First-principles data

According to r2SCAN + spin-orbit coupling, Al₂Ba₅O₁₃Y₂Zr (space group P6₃/mmc) has a r2SCAN gap with the coupling of 2.98 eV. At the hybrid DFT (HSE06) level, FrHfKO₃ (space group Cmcm) shows a theoretical least direct gap of 4.77 eV, a theoretical band gap with spin-orbit coupling of 4.65 eV and a theoretical least direct gap with spin-orbit coupling of 4.74 eV. At the DFT (r2SCAN) level, BiO₃Rh (space group R3c) shows an energy above hull of 37 meV/atom, a cohesive energy of 4.31 eV/atom, a density of 9.65 g/cm³ and a formation energy with spin-orbit coupling of -0.972 eV/atom. According to r2SCAN+rVV10, YSn2Se4 (space group Cmcm) has a reflectance (450 nm) of 43 %, a reflectance (550 nm) of 44 %, a reflectance (633 nm) of 37 % and a reflectance (650 nm) of 37 %. At the DFT (r2SCAN) level, AlCoNi₆ (space group P4/mmm) shows a permittivity at 633 nm (ε1) of -12 and a permittivity at 633 nm (ε2) of 24. At the DFT (r2SCAN) level, AuF₆Rb₂ (space group C2/m) shows a nearest neighbours (Au–F) of 1.94 Å and a nearest neighbours (Rb–F) of 2.87 Å. At the DFT (r2SCAN) level, gadolinium copper oxide (Gd₂CuO₄) (space group Cmce) shows an electrons per atom (filled shells, O 2p) of 4.9 and a band centre from the valence band top (filled shells, O 2p) of -2.50 eV. According to DFT (r2SCAN), Zr4RhC2 (space group Cmcm) has an interband ε2 (0.5 eV) of 82, an interband ε2 (0.75 eV) of 58, an interband ε2 (1 eV) of 34, an interband ε2 (1.25 eV) of 26, an interband ε2 (1.5 eV) of 22 and an interband ε2 (2 eV) of 15.